Relaxed structures from a DFT study of Co substituting for Cu at the coincidence interface of Al-terminated θ-CuAl2(001) with Ti(0001)

They can include metastable forms and reference structures, such as a clean host or a free molecule. Learned potentials proposed many of the starting structures, and made any amorphous part.

A periodic cell (Al60CoCu29Ti60, net moment 3.2 μB), relaxed in r2SCAN with the first 33 atoms held:
150
Lattice="6.0007 6.0007 0 -12.0015 6.0007 0 -1.7239 -0.3663 21.6312" pbc="T T T"
Cu -4.832 5.656 0.276
Al -7.832 8.625 0.277
Al -4.163 10.399 0.41
Al -1.536 2.36 0.466
Ti 0.922 6.165 18.392
Ti -7.492 8.605 18.368
Ti -3.84 4.972 18.502
Ti -0.301 1.353 18.566
Ti -6.139 2.636 18.611
Ti 3.599 5.186 18.623
Ti -8.747 3.722 18.656
Ti -0.957 4.064 18.813
Ti -9.323 6.45 18.86
Ti -4.796 7.582 18.874
Ti 1.766 3.114 19.14
Ti -6.548 5.341 19.232
Ti -2.065 6.854 19.246
Ti -3.009 1.9 19.301
Ti -5.499 10.45 19.293
Cu -2.578 4.207 20.701
Cu 0.561 7.338 20.675
Cu -8.02 9.751 20.707
Al -4.906 3.702 20.839
Cu -11.01 6.674 20.825
Al 1.985 5.353 20.946
Al -6.831 7.6 20.859
Al -1.377 0.163 21.082
Al -0.518 2.738 21.098
Al -9.131 5.097 21.092
Al -7.426 2.849 21.201
Al -4.099 6.186 21.247
Cu -3.94 8.69 21.194
Al -0.828 5.589 21.53
Cu -3.825 7.807 1.31
Cu -6.88 10.851 1.302
Cu -1.011 4.832 1.385
Cu -10.023 7.776 1.39
Cu 2.037 7.754 1.379
Cu -6.731 4.519 1.489
Al -7.894 6.685 2.386
Al -5.98 8.682 2.452
Al 0.038 2.771 2.642
Al -3.007 3.808 2.577
Al 3.013 3.825 2.563
Al 1.071 5.737 2.645
Al -1.958 6.799 2.594
Al 4.108 6.768 2.621
Al -2.837 9.739 2.614
Al -10.823 5.698 2.661
Al -4.903 5.788 2.728
Al 0.027 8.605 2.718
Cu -6.896 10.727 3.71
Cu -3.906 1.761 3.779
Cu -6.935 4.782 3.85
Cu -0.967 4.78 3.768
Cu -9.909 7.747 3.77
Cu -3.963 7.83 3.78
Al 0.023 0.801 4.948
Al -1.869 2.719 4.949
Al 3.024 5.675 4.921
Al -3.037 5.767 4.947
Al -7.903 8.72 4.927
Al -4.873 3.816 4.988
Al 1.105 3.825 4.966
Al -8.959 5.74 5.013
Al 0.005 6.843 4.973
Al -6.005 6.864 5.017
Al -1.913 8.745 5.044
Al -4.882 9.834 4.966
Cu -0.982 4.806 6.142
Cu -6.907 10.739 6.11
Cu -3.897 1.735 6.155
Cu -6.912 4.768 6.247
Cu -9.955 7.774 6.182
Cu -3.979 7.857 6.227
Al 1.165 5.622 7.246
Al -1.95 6.89 7.245
Al -1.857 0.665 7.274
Al -5.896 2.681 7.345
Al -0.062 2.754 7.263
Al -3.068 3.873 7.271
Al 3.167 3.754 7.358
Al -10.975 5.754 7.405
Al -4.948 5.858 7.364
Al -7.872 6.84 7.362
Al -5.987 8.823 7.489
Al -2.927 9.851 7.492
Cu -3.743 1.676 8.531
Cu -1.073 4.979 8.534
Cu -9.996 7.824 8.613
Co -6.928 10.788 8.635
Cu -6.809 4.653 8.705
Cu -3.919 7.877 8.757
Al -0.364 1.079 9.473
Al 3.014 5.304 9.636
Al -3.471 5.622 9.644
Al -1.467 8.217 9.562
Al -4.832 10.156 9.649
Al -8.808 5.829 9.711
Al -2.183 3.186 9.772
Al 0.637 3.658 9.753
Al 0.586 6.435 9.76
Al -5.995 6.776 9.824
Al -7.895 8.758 9.765
Al -4.99 3.26 9.959
Ti -1.426 5.492 11.343
Ti -3.289 1.285 11.443
Ti -10.32 7.695 11.395
Ti -7.042 4.324 11.51
Ti -3.231 8.19 11.53
Ti -6.773 11.541 11.531
Ti -5.922 8.898 11.774
Ti -7.757 6.986 11.929
Ti 1.262 4.969 11.957
Ti -0.831 2.494 12.053
Ti -3.475 3.919 12.086
Ti -9.781 4.906 12.144
Ti -0.036 7.634 12.111
Ti -4.834 6.12 12.32
Ti -8.475 9.602 12.393
Ti -2.093 6.992 13.899
Ti -5.604 3.416 14.034
Ti -0.973 4.515 13.999
Ti 3.801 5.727 13.995
Ti -3.145 2.242 14.119
Ti 1.46 3.313 14.117
Ti -9.409 6.86 14.075
Ti -4.517 8.125 14.118
Ti -5.74 10.57 14.06
Ti -8.339 3.623 14.19
Ti -6.834 5.764 14.158
Ti 1.175 6.068 14.391
Ti -0.055 1.185 14.454
Ti -7.186 8.357 14.515
Ti -3.573 4.903 14.677
Ti -0.288 7.555 16.02
Ti -8.674 9.934 16.106
Ti -9.843 5.041 16.208
Ti -1.448 2.749 16.338
Ti -5.093 6.35 16.359
Ti -3.023 0.6 16.506
Ti -6.675 4.163 16.568
Ti 0.729 4.231 16.62
Ti -1.738 5.423 16.63
Ti -7.726 6.595 16.644
Ti -10.223 7.714 16.62
Ti -5.406 8.995 16.634
Ti -4.153 3.013 16.688
Ti -12.506 5.416 16.663
Ti -2.908 7.89 16.67

A periodic cell (Al60CoCu29Ti60, net moment 0.2 μB), relaxed in r2SCAN with the first 33 atoms held:
150
Lattice="6.0007 6.0007 0 -12.0015 6.0007 0 -1.7239 -0.3663 21.6312" pbc="T T T"
Cu -4.832 5.656 0.276
Al -7.832 8.625 0.277
Al -4.163 10.399 0.41
Al -1.536 2.36 0.466
Ti 0.922 6.165 18.392
Ti -7.492 8.605 18.368
Ti -3.84 4.972 18.502
Ti -0.301 1.353 18.566
Ti -6.139 2.636 18.611
Ti 3.599 5.186 18.623
Ti -8.747 3.722 18.656
Ti -0.957 4.064 18.813
Ti -9.323 6.45 18.86
Ti -4.796 7.582 18.874
Ti 1.766 3.114 19.14
Ti -6.548 5.341 19.232
Ti -2.065 6.854 19.246
Ti -3.009 1.9 19.301
Ti -5.499 10.45 19.293
Cu -2.578 4.207 20.701
Cu 0.561 7.338 20.675
Cu -8.02 9.751 20.707
Al -4.906 3.702 20.839
Cu -11.01 6.674 20.825
Al 1.985 5.353 20.946
Al -6.831 7.6 20.859
Al -1.377 0.163 21.082
Al -0.518 2.738 21.098
Al -9.131 5.097 21.092
Al -7.426 2.849 21.201
Al -4.099 6.186 21.247
Cu -3.94 8.69 21.194
Al -0.828 5.589 21.53
Cu -3.814 7.798 1.306
Cu -6.861 10.844 1.309
Cu -0.979 4.813 1.388
Cu 2.072 7.726 1.383
Cu -10.005 7.775 1.395
Cu -6.717 4.507 1.485
Al -7.875 6.673 2.385
Al -5.967 8.675 2.451
Al 0.061 2.76 2.641
Al -2.975 3.784 2.588
Al 3.047 3.821 2.583
Al 1.103 5.725 2.643
Al -1.928 6.79 2.579
Al 4.138 6.75 2.633
Al -2.817 9.732 2.602
Al -10.806 5.69 2.673
Al -4.876 5.755 2.722
Al 0.059 8.595 2.719
Cu -6.865 10.716 3.736
Cu -3.875 1.744 3.78
Cu -6.914 4.766 3.848
Cu -0.936 4.769 3.772
Cu -9.882 7.741 3.775
Cu -3.942 7.814 3.754
Al -3.008 5.74 4.927
Al 3.074 5.661 4.944
Al 0.061 0.773 4.981
Al -1.837 2.706 4.952
Al -4.858 3.8 4.995
Al 1.139 3.828 4.96
Al -8.926 5.727 5.012
Al -5.991 6.835 4.991
Al 0.041 6.83 4.976
Al -7.864 8.722 4.954
Al -1.87 8.718 5.014
Al -4.851 9.822 4.967
Cu -0.957 4.812 6.141
Cu -3.944 7.814 6.149
Cu -3.878 1.733 6.158
Cu -9.923 7.773 6.179
Cu -6.843 10.715 6.191
Cu -6.891 4.753 6.255
Al -1.807 0.731 7.224
Al -5.888 2.653 7.347
Al -0.012 2.779 7.268
Al -3.047 3.867 7.259
Al 1.206 5.625 7.258
Al -2.006 6.863 7.294
Al 3.167 3.738 7.354
Al -10.822 5.722 7.417
Al -4.912 5.881 7.375
Al -7.847 6.839 7.361
Al -5.858 8.718 7.496
Al -2.871 9.709 7.48
Cu -3.688 1.658 8.547
Cu -1.017 4.968 8.518
Cu -10.019 7.817 8.61
Cu -6.785 4.683 8.708
Co -3.877 7.779 8.678
Cu -6.805 10.76 8.742
Al -0.42 1.196 9.491
Al -1.552 8.267 9.545
Al -4.556 9.906 9.634
Al 3.003 5.306 9.651
Al -3.455 5.672 9.653
Al -8.807 5.858 9.708
Al 0.56 6.492 9.743
Al -2.208 3.267 9.785
Al 0.661 3.693 9.776
Al -5.921 6.873 9.803
Al -7.972 8.683 9.77
Al -4.989 3.285 9.934
Ti -3.278 1.32 11.416
Ti -1.407 5.514 11.353
Ti -10.328 7.709 11.411
Ti -7.055 4.338 11.503
Ti -3.277 8.081 11.504
Ti -6.7 11.645 11.595
Ti -5.939 8.974 11.758
Ti -7.737 7.004 11.927
Ti 1.265 5.026 11.965
Ti -0.845 2.57 12.064
Ti -3.487 3.967 12.084
Ti -9.772 4.877 12.141
Ti -0.052 7.676 12.111
Ti -8.479 9.647 12.345
Ti -4.908 6.129 12.362
Ti -2.118 6.996 13.912
Ti -5.618 3.424 14.044
Ti -0.987 4.542 14.013
Ti 3.783 5.737 13.989
Ti -9.443 6.871 14.048
Ti -3.156 2.254 14.106
Ti 1.452 3.341 14.104
Ti -4.553 8.137 14.119
Ti -5.751 10.588 14.073
Ti -8.367 3.609 14.212
Ti -6.883 5.756 14.174
Ti -0.077 1.21 14.448
Ti 1.156 6.099 14.398
Ti -7.216 8.367 14.494
Ti -3.594 4.911 14.691
Ti -0.308 7.563 16.027
Ti -8.682 9.944 16.106
Ti -9.851 5.053 16.214
Ti -1.459 2.759 16.343
Ti -5.111 6.355 16.36
Ti -3.027 0.607 16.504
Ti -6.687 4.17 16.573
Ti 0.721 4.24 16.616
Ti -1.748 5.429 16.638
Ti -7.738 6.611 16.641
Ti -10.235 7.726 16.612
Ti -5.423 9 16.629
Ti -4.164 3.016 16.688
Ti -12.512 5.425 16.665
Ti -2.926 7.893 16.673

A periodic cell (Al60CoCu29Ti60, net moment 0.1 μB), relaxed in r2SCAN with the first 33 atoms held:
150
Lattice="6.0007 6.0007 0 -12.0015 6.0007 0 -1.7239 -0.3663 21.6312" pbc="T T T"
Cu -4.832 5.656 0.276
Al -7.832 8.625 0.277
Al -4.163 10.399 0.41
Al -1.536 2.36 0.466
Ti 0.922 6.165 18.392
Ti -7.492 8.605 18.368
Ti -3.84 4.972 18.502
Ti -0.301 1.353 18.566
Ti -6.139 2.636 18.611
Ti 3.599 5.186 18.623
Ti -8.747 3.722 18.656
Ti -0.957 4.064 18.813
Ti -9.323 6.45 18.86
Ti -4.796 7.582 18.874
Ti 1.766 3.114 19.14
Ti -6.548 5.341 19.232
Ti -2.065 6.854 19.246
Ti -3.009 1.9 19.301
Ti -5.499 10.45 19.293
Cu -2.578 4.207 20.701
Cu 0.561 7.338 20.675
Cu -8.02 9.751 20.707
Al -4.906 3.702 20.839
Cu -11.01 6.674 20.825
Al 1.985 5.353 20.946
Al -6.831 7.6 20.859
Al -1.377 0.163 21.082
Al -0.518 2.738 21.098
Al -9.131 5.097 21.092
Al -7.426 2.849 21.201
Al -4.099 6.186 21.247
Cu -3.94 8.69 21.194
Al -0.828 5.589 21.53
Cu -3.813 7.802 1.31
Cu -6.858 10.842 1.31
Cu -0.978 4.82 1.388
Cu 2.076 7.721 1.385
Cu -10.002 7.779 1.387
Cu -6.715 4.513 1.486
Al -7.87 6.669 2.366
Al -5.968 8.67 2.468
Al 0.064 2.763 2.631
Al -2.97 3.787 2.585
Al 3.06 3.83 2.575
Al 1.108 5.724 2.647
Al -1.924 6.794 2.584
Al 4.145 6.757 2.64
Al -2.814 9.736 2.606
Al -10.803 5.693 2.663
Al -4.869 5.769 2.724
Al 0.066 8.604 2.713
Cu -6.855 10.721 3.736
Cu -3.872 1.751 3.782
Cu -0.931 4.773 3.775
Cu -9.868 7.744 3.751
Cu -3.932 7.82 3.765
Cu -6.9 4.772 3.852
Al 1.154 3.84 4.938
Al -2.99 5.744 4.937
Al -7.853 8.737 4.945
Al 0.065 0.776 4.962
Al -1.819 2.708 4.955
Al -4.843 3.812 4.994
Al -8.918 5.732 4.99
Al 3.088 5.674 4.961
Al -5.976 6.848 5.012
Al 0.049 6.838 4.976
Al -1.869 8.733 5.025
Al -4.844 9.825 4.985
Cu -9.907 7.777 6.117
Cu -3.863 1.752 6.156
Cu -0.914 4.782 6.154
Cu -3.919 7.809 6.189
Cu -6.856 10.739 6.188
Cu -6.897 4.777 6.259
Al -1.868 6.869 7.218
Al -1.794 0.758 7.26
Al 0.087 2.744 7.279
Al -2.994 3.86 7.278
Al 1.22 5.654 7.251
Al -5.853 2.704 7.366
Al 3.115 3.706 7.387
Al -10.813 5.797 7.432
Al -4.912 5.809 7.351
Al -7.913 6.866 7.391
Al -5.925 8.728 7.423
Al -2.876 9.795 7.469
Cu -3.696 1.679 8.543
Cu -1 4.964 8.551
Co -9.968 7.812 8.564
Cu -6.807 4.672 8.73
Cu -3.855 7.79 8.671
Cu -6.822 10.744 8.697
Al -0.176 1.124 9.464
Al -3.449 5.589 9.646
Al -1.465 8.182 9.56
Al 0.841 3.657 9.706
Al 3.076 5.372 9.668
Al -8.918 5.875 9.666
Al -4.669 9.932 9.664
Al -2.118 3.164 9.773
Al 0.628 6.452 9.762
Al -5.952 6.833 9.808
Al -8.024 8.667 9.755
Al -4.967 3.265 9.975
Ti -1.382 5.498 11.318
Ti -10.279 7.694 11.385
Ti -3.26 1.3 11.488
Ti -7.1 4.286 11.476
Ti -3.272 8.064 11.505
Ti -6.687 11.637 11.6
Ti -5.979 8.915 11.808
Ti -7.763 6.939 11.912
Ti 1.264 4.989 11.966
Ti -0.783 2.549 12.071
Ti -3.419 3.947 12.088
Ti -9.809 4.849 12.144
Ti -0.038 7.647 12.11
Ti -4.908 6.086 12.334
Ti -8.485 9.641 12.356
Ti -2.111 6.983 13.893
Ti -5.611 3.417 14.028
Ti -0.987 4.529 14.005
Ti 3.787 5.725 13.996
Ti -9.459 6.855 14.045
Ti -3.139 2.262 14.136
Ti 1.451 3.332 14.122
Ti -4.55 8.106 14.118
Ti -5.757 10.566 14.089
Ti -8.368 3.602 14.181
Ti -6.881 5.75 14.164
Ti 1.167 6.095 14.39
Ti -0.088 1.201 14.467
Ti -7.225 8.351 14.495
Ti -3.6 4.913 14.695
Ti -0.307 7.561 16.018
Ti -8.679 9.937 16.112
Ti -9.846 5.039 16.207
Ti -1.458 2.759 16.359
Ti -5.116 6.345 16.367
Ti -3.027 0.604 16.509
Ti -6.693 4.162 16.561
Ti 0.724 4.241 16.619
Ti -1.748 5.429 16.636
Ti -7.74 6.603 16.639
Ti -10.236 7.718 16.614
Ti -5.424 8.991 16.628
Ti -4.167 3.016 16.689
Ti -12.507 5.416 16.675
Ti -2.926 7.891 16.666

A periodic cell (Al60CoCu29Ti60, net moment 0.3 μB), relaxed in r2SCAN with the first 33 atoms held:
150
Lattice="6.0007 6.0007 0 -12.0015 6.0007 0 -1.7239 -0.3663 21.6312" pbc="T T T"
Cu -4.832 5.656 0.276
Al -7.832 8.625 0.277
Al -4.163 10.399 0.41
Al -1.536 2.36 0.466
Ti 0.922 6.165 18.392
Ti -7.492 8.605 18.368
Ti -3.84 4.972 18.502
Ti -0.301 1.353 18.566
Ti -6.139 2.636 18.611
Ti 3.599 5.186 18.623
Ti -8.747 3.722 18.656
Ti -0.957 4.064 18.813
Ti -9.323 6.45 18.86
Ti -4.796 7.582 18.874
Ti 1.766 3.114 19.14
Ti -6.548 5.341 19.232
Ti -2.065 6.854 19.246
Ti -3.009 1.9 19.301
Ti -5.499 10.45 19.293
Cu -2.578 4.207 20.701
Cu 0.561 7.338 20.675
Cu -8.02 9.751 20.707
Al -4.906 3.702 20.839
Cu -11.01 6.674 20.825
Al 1.985 5.353 20.946
Al -6.831 7.6 20.859
Al -1.377 0.163 21.082
Al -0.518 2.738 21.098
Al -9.131 5.097 21.092
Al -7.426 2.849 21.201
Al -4.099 6.186 21.247
Cu -3.94 8.69 21.194
Al -0.828 5.589 21.53
Cu -3.818 7.796 1.312
Cu -6.865 10.842 1.308
Cu -1.001 4.823 1.387
Cu 2.063 7.724 1.377
Cu -10.013 7.777 1.394
Cu -6.726 4.516 1.484
Al -7.886 6.67 2.373
Al -5.974 8.674 2.46
Al 0.052 2.764 2.645
Al -2.99 3.794 2.573
Al 3.039 3.822 2.583
Al 1.084 5.716 2.636
Al -1.939 6.793 2.602
Al 4.135 6.755 2.625
Al -2.825 9.727 2.604
Al -10.812 5.693 2.671
Al -4.885 5.768 2.727
Al 0.046 8.6 2.692
Cu -6.872 10.721 3.732
Cu -3.892 1.746 3.758
Cu -6.924 4.77 3.847
Cu -0.952 4.768 3.775
Cu -9.884 7.741 3.772
Cu -3.952 7.819 3.769
Al -1.851 2.719 4.936
Al 3.063 5.669 4.932
Al 0.013 6.822 4.949
Al 0.034 0.795 4.974
Al -4.864 3.802 4.971
Al 1.126 3.839 4.971
Al -8.935 5.728 5.01
Al -3.016 5.74 4.952
Al -5.99 6.842 5.008
Al -7.871 8.726 4.956
Al -1.884 8.722 5.027
Al -4.869 9.822 4.987
Cu -3.896 1.732 6.1
Cu -6.884 4.735 6.245
Cu -0.966 4.795 6.162
Cu -9.93 7.772 6.167
Cu -3.943 7.814 6.197
Cu -6.895 10.762 6.174
Al -1.898 0.787 7.288
Al -0.014 2.768 7.263
Al 3.124 3.742 7.346
Al -3.078 3.769 7.31
Al 1.198 5.689 7.278
Al -4.916 5.813 7.345
Al -1.914 6.872 7.255
Al -5.83 2.629 7.387
Al -10.867 5.742 7.38
Al -7.851 6.822 7.367
Al -5.949 8.748 7.429
Al -2.889 9.806 7.454
Co -3.798 1.641 8.504
Cu -1.091 4.939 8.552
Cu -9.981 7.807 8.603
Cu -6.802 4.667 8.702
Cu -3.897 7.826 8.703
Cu -6.85 10.77 8.693
Al -0.3 1.14 9.473
Al 2.983 5.457 9.56
Al -1.518 8.265 9.565
Al -2.231 3.091 9.732
Al 0.675 3.681 9.746
Al -3.507 5.594 9.651
Al -8.808 5.843 9.715
Al 0.548 6.491 9.73
Al -4.682 10.016 9.659
Al -5.997 6.833 9.811
Al -7.991 8.756 9.805
Al -4.97 3.212 9.917
Ti -1.432 5.465 11.311
Ti -10.335 7.693 11.43
Ti -3.332 1.301 11.459
Ti -7.029 4.324 11.493
Ti -3.263 8.128 11.541
Ti -6.783 11.607 11.555
Ti -5.957 8.952 11.796
Ti -7.756 6.994 11.933
Ti -0.85 2.524 12.048
Ti 1.236 4.988 11.953
Ti -3.501 3.922 12.083
Ti -9.774 4.889 12.14
Ti -0.082 7.639 12.125
Ti -4.88 6.114 12.329
Ti -8.49 9.643 12.385
Ti -2.115 6.978 13.911
Ti -5.615 3.407 14.04
Ti -0.983 4.52 13.997
Ti 3.792 5.738 14.004
Ti -3.154 2.248 14.127
Ti 1.455 3.322 14.113
Ti -9.421 6.858 14.073
Ti -4.543 8.123 14.115
Ti -5.749 10.585 14.059
Ti -8.353 3.604 14.193
Ti -6.857 5.754 14.161
Ti 1.167 6.074 14.395
Ti -0.063 1.201 14.454
Ti -7.204 8.363 14.512
Ti -3.59 4.899 14.679
Ti -0.302 7.553 16.025
Ti -8.684 9.938 16.111
Ti -9.847 5.041 16.21
Ti -1.457 2.751 16.344
Ti -5.103 6.349 16.36
Ti -3.028 0.603 16.511
Ti -6.686 4.162 16.568
Ti 0.721 4.231 16.617
Ti -1.747 5.42 16.628
Ti -7.732 6.599 16.644
Ti -10.228 7.715 16.619
Ti -5.414 8.996 16.632
Ti -4.164 3.014 16.69
Ti -12.51 5.419 16.662
Ti -2.919 7.886 16.671

A periodic cell (Al60CoCu29Ti60, net moment 0.3 μB), relaxed in r2SCAN with the first 33 atoms held:
150
Lattice="6.0007 6.0007 0 -12.0015 6.0007 0 -1.7239 -0.3663 21.6312" pbc="T T T"
Cu -4.832 5.656 0.276
Al -7.832 8.625 0.277
Al -4.163 10.399 0.41
Al -1.536 2.36 0.466
Ti 0.922 6.165 18.392
Ti -7.492 8.605 18.368
Ti -3.84 4.972 18.502
Ti -0.301 1.353 18.566
Ti -6.139 2.636 18.611
Ti 3.599 5.186 18.623
Ti -8.747 3.722 18.656
Ti -0.957 4.064 18.813
Ti -9.323 6.45 18.86
Ti -4.796 7.582 18.874
Ti 1.766 3.114 19.14
Ti -6.548 5.341 19.232
Ti -2.065 6.854 19.246
Ti -3.009 1.9 19.301
Ti -5.499 10.45 19.293
Cu -2.578 4.207 20.701
Cu 0.561 7.338 20.675
Cu -8.02 9.751 20.707
Al -4.906 3.702 20.839
Cu -11.01 6.674 20.825
Al 1.985 5.353 20.946
Al -6.831 7.6 20.859
Al -1.377 0.163 21.082
Al -0.518 2.738 21.098
Al -9.131 5.097 21.092
Al -7.426 2.849 21.201
Al -4.099 6.186 21.247
Cu -3.94 8.69 21.194
Al -0.828 5.589 21.53
Cu -3.827 7.813 1.31
Cu -6.873 10.86 1.305
Cu -1.005 4.835 1.38
Cu -10.012 7.785 1.391
Cu 2.049 7.753 1.38
Cu -6.724 4.521 1.49
Al -7.891 6.686 2.376
Al -5.978 8.692 2.456
Al 0.054 2.78 2.624
Al -3.002 3.811 2.569
Al 3.03 3.837 2.571
Al 1.088 5.744 2.638
Al -1.947 6.812 2.577
Al 4.125 6.78 2.635
Al -2.827 9.746 2.609
Al -10.818 5.709 2.664
Al -4.893 5.792 2.728
Al 0.039 8.615 2.725
Cu -6.883 10.739 3.719
Cu -3.893 1.771 3.782
Cu -6.928 4.793 3.848
Cu -0.956 4.789 3.751
Cu -9.897 7.762 3.775
Cu -3.955 7.843 3.774
Al -1.862 2.731 4.934
Al 1.113 3.844 4.949
Al 3.033 5.693 4.94
Al -3.023 5.777 4.927
Al -7.888 8.745 4.947
Al 0.035 0.818 4.958
Al -4.856 3.83 4.998
Al -8.947 5.759 5.011
Al -5.999 6.871 5.014
Al 0.031 6.858 4.958
Al -1.888 8.738 5.04
Al -4.868 9.844 4.981
Cu -0.969 4.828 6.097
Cu -6.896 10.768 6.144
Cu -3.898 1.761 6.172
Cu -6.912 4.782 6.241
Cu -9.964 7.811 6.182
Cu -3.939 7.829 6.205
Al -1.818 0.796 7.208
Al -5.879 2.716 7.346
Al -0.074 2.876 7.322
Al 3.11 3.775 7.329
Al -2.981 3.912 7.297
Al 1.097 5.636 7.287
Al -1.9 6.837 7.272
Al -10.874 5.767 7.385
Al -4.941 5.834 7.362
Al -7.881 6.854 7.372
Al -5.957 8.765 7.416
Al -2.899 9.813 7.474
Co -1.049 4.972 8.529
Cu -3.711 1.665 8.553
Cu -10.013 7.841 8.62
Cu -6.881 10.805 8.64
Cu -6.824 4.687 8.705
Cu -3.915 7.862 8.706
Al -0.392 1.153 9.498
Al -1.473 8.242 9.549
Al 2.966 5.26 9.644
Al -3.323 5.665 9.58
Al -8.866 5.814 9.692
Al 0.537 6.449 9.729
Al -4.776 10.015 9.678
Al -2.146 3.248 9.753
Al 0.588 3.714 9.772
Al -5.935 6.773 9.836
Al -7.898 8.707 9.768
Al -4.964 3.32 9.929
Ti -1.379 5.487 11.343
Ti -3.264 1.299 11.368
Ti -10.326 7.734 11.395
Ti -7.053 4.313 11.506
Ti -3.217 8.133 11.532
Ti -6.749 11.546 11.553
Ti -5.923 8.836 11.849
Ti -7.799 6.956 11.901
Ti 1.301 4.996 11.971
Ti -0.851 2.483 12.083
Ti -3.453 3.924 12.09
Ti -9.804 4.885 12.144
Ti -0.012 7.683 12.105
Ti -4.817 6.106 12.335
Ti -8.459 9.593 12.372
Ti -2.082 6.986 13.898
Ti -0.987 4.503 14.013
Ti 3.785 5.719 13.982
Ti -3.16 2.226 14.087
Ti 1.457 3.321 14.105
Ti -5.61 3.425 14.051
Ti -6.843 5.776 14.145
Ti -9.426 6.862 14.063
Ti -4.506 8.113 14.144
Ti -5.748 10.564 14.072
Ti -8.344 3.628 14.18
Ti 1.151 6.077 14.402
Ti -0.065 1.183 14.464
Ti -7.19 8.357 14.521
Ti -3.578 4.901 14.694
Ti -0.296 7.558 16.029
Ti -8.681 9.934 16.109
Ti -9.847 5.041 16.206
Ti -1.459 2.748 16.337
Ti -5.102 6.345 16.367
Ti -3.026 0.596 16.498
Ti -6.682 4.166 16.565
Ti 0.721 4.228 16.618
Ti -1.741 5.424 16.636
Ti -7.732 6.599 16.638
Ti -10.229 7.715 16.618
Ti -5.41 8.993 16.642
Ti -4.158 3.009 16.688
Ti -12.51 5.413 16.668
Ti -2.913 7.895 16.672

A periodic cell (Al60CoCu29Ti60, net moment 1.7 μB), relaxed in r2SCAN with the first 33 atoms held:
150
Lattice="6.0007 6.0007 0 -12.0015 6.0007 0 -1.7239 -0.3663 21.6312" pbc="T T T"
Cu -4.832 5.656 0.276
Al -7.832 8.625 0.277
Al -4.163 10.399 0.41
Al -1.536 2.36 0.466
Ti 0.922 6.165 18.392
Ti -7.492 8.605 18.368
Ti -3.84 4.972 18.502
Ti -0.301 1.353 18.566
Ti -6.139 2.636 18.611
Ti 3.599 5.186 18.623
Ti -8.747 3.722 18.656
Ti -0.957 4.064 18.813
Ti -9.323 6.45 18.86
Ti -4.796 7.582 18.874
Ti 1.766 3.114 19.14
Ti -6.548 5.341 19.232
Ti -2.065 6.854 19.246
Ti -3.009 1.9 19.301
Ti -5.499 10.45 19.293
Cu -2.578 4.207 20.701
Cu 0.561 7.338 20.675
Cu -8.02 9.751 20.707
Al -4.906 3.702 20.839
Cu -11.01 6.674 20.825
Al 1.985 5.353 20.946
Al -6.831 7.6 20.859
Al -1.377 0.163 21.082
Al -0.518 2.738 21.098
Al -9.131 5.097 21.092
Al -7.426 2.849 21.201
Al -4.099 6.186 21.247
Cu -3.94 8.69 21.194
Al -0.828 5.589 21.53
Cu -3.748 7.753 1.337
Cu -6.777 10.784 1.325
Cu -0.775 4.691 1.427
Cu 2.175 7.647 1.39
Cu -9.93 7.744 1.407
Cu -6.661 4.474 1.48
Al -7.767 6.628 2.388
Al -5.854 8.602 2.495
Al -2.822 3.721 2.627
Al 3.183 3.74 2.635
Al -1.823 6.683 2.577
Al 4.24 6.683 2.626
Al -2.736 9.682 2.613
Al 0.161 2.654 2.69
Al -10.708 5.654 2.686
Al -4.708 5.686 2.717
Al 1.233 5.66 2.663
Al 0.163 8.534 2.702
Cu -6.723 10.658 3.746
Cu -3.757 1.686 3.788
Cu -6.754 4.696 3.828
Cu -0.78 4.704 3.826
Cu -9.729 7.662 3.802
Cu -3.766 7.726 3.826
Al 3.193 5.596 4.918
Al 0.248 0.711 5
Al -1.68 2.634 4.958
Al -4.666 3.739 4.985
Al 1.312 3.708 5
Al -8.759 5.634 5.002
Al -5.785 6.771 5.005
Al 0.195 6.76 5.023
Al -7.683 8.626 4.952
Al -1.699 8.628 5.034
Al -4.694 9.728 4.997
Al -2.79 5.689 5.056
Cu -3.726 1.696 6.178
Cu -6.69 4.673 6.191
Cu -0.718 4.686 6.209
Cu -9.695 7.64 6.233
Cu -6.709 10.657 6.164
Cu -3.709 7.732 6.286
Al -1.634 0.738 7.079
Al 1.406 5.582 7.24
Al -2.767 3.763 7.323
Al -4.749 5.727 7.314
Al -8.714 9.651 7.328
Al 0.297 2.62 7.366
Al -5.724 2.674 7.402
Al -10.613 5.59 7.438
Al -7.599 6.643 7.405
Al -5.743 8.691 7.434
Al -2.602 9.694 7.445
Al -1.725 6.663 7.563
Cu -3.481 1.592 8.596
Cu -0.616 4.669 8.627
Cu -6.751 10.852 8.598
Co -6.477 4.661 8.72
Cu -9.6 7.565 8.704
Cu -3.701 7.675 8.831
Al -0.976 1.136 9.572
Al 2.849 5.212 9.626
Al -8.617 5.367 9.638
Al 0.47 6.596 9.607
Al -1.495 8.621 9.679
Al -6.1 6.93 9.771
Al -7.747 8.925 9.772
Al -4.829 9.887 9.799
Al 0.947 3.159 9.886
Al -4.149 5.396 9.875
Al -4.935 3.041 10.032
Al -2.207 3.406 9.96
Ti -1.846 6.004 10.913
Ti -10.653 6.813 11.172
Ti -6.955 11.26 11.446
Ti -3.374 1.189 11.459
Ti -6.682 4.572 11.462
Ti -3.334 8.162 11.572
Ti 0.58 5.004 11.772
Ti -8.056 6.998 11.761
Ti -6.039 8.723 11.952
Ti -0.857 2.28 12.117
Ti -0.11 7.648 12.124
Ti -9.092 9.542 12.086
Ti -3.47 4.012 12.194
Ti -9.553 4.648 12.155
Ti -4.785 6.228 12.518
Ti 3.634 5.633 13.854
Ti -2.189 6.957 13.887
Ti -5.689 3.496 14.02
Ti -1.153 4.5 13.976
Ti -9.604 6.844 13.964
Ti -5.738 10.681 13.989
Ti -3.25 2.214 14.117
Ti 1.25 3.316 14.101
Ti -6.956 5.885 14.101
Ti -4.578 8.209 14.212
Ti 1.071 6.037 14.318
Ti -8.347 3.627 14.396
Ti -7.389 8.504 14.365
Ti -0.288 1.224 14.613
Ti -3.666 4.882 14.821
Ti -0.36 7.601 15.99
Ti -8.79 9.938 16.125
Ti -9.926 5.07 16.266
Ti -1.57 2.768 16.444
Ti -5.182 6.379 16.369
Ti 2.905 6.585 16.445
Ti -6.709 4.215 16.583
Ti 0.648 4.232 16.601
Ti -12.585 5.402 16.64
Ti -7.818 6.664 16.563
Ti -10.305 7.724 16.604
Ti -5.494 9.008 16.623
Ti -4.223 2.994 16.731
Ti -1.768 5.457 16.66
Ti -2.969 7.874 16.687
